Simulation summary

Compound	Space group	Case	Theory	Electron work function [eV]
LuThSe₂	R3̄m	(101̄4) slab	r2SCAN	2.58
NdPt2In7	I4/mmm	(103) surface	r2SCAN+rVV10	3.69